crystal; space group; case; functional; remark; result
HgAs2O6; P-31m; (11-20) surface, 9.9 Å film; HSE06@PBE; -; theoretical direct gap E_g,dir 3.160 eV
CsSrCl3; Cm; -; LAK; doubtful; cell volume per atom 36 Å^3/atom